First-principles data

1. SiO2 [I-42d], Fe substituting for Si, 12.5% Fe: HSE06 hybrid DFT calculated highest occupied to lowest unoccupied eigenvalue gap 2.251 eV, net spin magnetic moment per cell 4 μB, largest single-site spin moment (m_max) 3.208 μB
2. Sr3Pd2Sn3 [C2/m], (010)-oriented surface, 4.7 Å film: HSE06 hybrid DFT E_vac − E_F 3.03 eV
3. FeCuO3 [R-3], (0001)-oriented surface, 4.5 Å film: r²SCAN+rVV10 (remark: not the ground state) largest single-site spin moment (m_max) 2.023 μB
4. Na5HCl4 [I4/mmm], neutral Na vacancy (next to 2 Cl and 4 H), 30-atom cell, from the pure elements: GGA-PBEsol ΔE_f 3.02 eV
5. L12 Fe3Pt [Pm-3m], Mg substituting for Pt, 1 in 8: GGA-PBEsol mean density of states in a window of roughly ±0.4 eV centred on E_F 1.226 states/eV per atom, DOS spin polarization near E_F -26.69 %, net spin magnetic moment per cell 63.31 μB, largest single-site spin moment (m_max) 2.620 μB
6. Ca4Bi2O [I4/mmm], As substituting for Bi, 1 in 10: r²SCAN0 calculated largest energy gap near the Fermi level 2.374 eV, calculated highest occupied to lowest unoccupied eigenvalue gap 2.374 eV
7. ScZrPSe [R3m], neutral selenium vacancy (VSe), 52-atom cell: GGA-PBEsol mean density of states in a window of roughly ±0.4 eV centred on E_F 0.376 states/eV per atom
8. TiNbCAs [P-3m1]: MS0 mean density of states in a window of roughly ±0.2 eV centred on E_F 0.230 states/eV per atom
9. MnFe5Co6 [Immm], neutral boron at an interstitial site (B_i), 24-atom cell: HSE06 hybrid DFT mean density of states in a window of roughly ±0.4 eV centred on E_F 0.148 states/eV per atom, DOS spin polarization near E_F 51.04 %, net spin magnetic moment per cell 58.84 μB, largest single-site spin moment (m_max) 3.471 μB
10. Pt5Se8Te2 [P-3m1], S substituting for Se (site 3 of 4), 1 in 24: WC mean density of states in a window of roughly ±0.4 eV centred on E_F 0.311 states/eV per atom
11. NbW2MoS8 [Pm], ultrathin sheet, 2 layers: rVV10 E_vac − E_F 5.96 eV
12. Y4CuIn [P21/m], strontium substitutional on yttrium (SrY) (12-fold site), 1 in 16: GGA-PBEsol energy of substitution 0.51 eV